| Compound | Space group | System | Functional | Remark | Result |
|---|---|---|---|---|---|
| Zn4S2TeSe | P2221 | 2 + 2 superlattice | SCAN+rVV10 | - | calculated electronic band gap 1.80 eV |
| trigonal VSe$_2$ | P$\bar{3}$m1, trigonal | - | r²SCAN+D3(BJ) | not the ground state; doubtful | near-Fermi-level density of states (DOS, window half-width ≈ 0.4 eV) 0.644 states/eV per atom |
| L12 TiAl$_3$ | - | - | HSEsol | - | near-Fermi-level density of states (DOS, window half-width ≈ 0.4 eV) 0.440 states/eV per atom |
| trigonal Li$_2$LaYCu$_4$P$_4$ | P$\bar{3}$m1, trigonal | superlattice with a 2 + 2 repeat | r²SCAN | - | near-Fermi-level density of states (DOS, window half-width ≈ 0.4 eV) 0.078 states/eV per atom |
| cubic CaLaGa$_4$ | F$\bar{4}$3m, cubic | - | HSE12 | - | calculated electronic band gap 0.00 eV |
| tetragonal Ga$_3$P$_2$As | I$\bar{4}$m2, tetragonal | - | HSE | - | heat of formation -0.49 eV per atom |
| tetragonal Cr$_4$BC | P4/nbm, tetragonal | superlattice with a 1 + 1 repeat | HSE | - | calculated electronic band gap 0.00 eV |
| tetragonal Y$_4$Ru$_2$Zn$_2$BC | P4/mmm, tetragonal | superlattice with a 1 + 1 repeat | r²SCAN+SOC | doubtful: it includes the strain energy of another functional's geometry | heat of formation -0.42 eV per atom |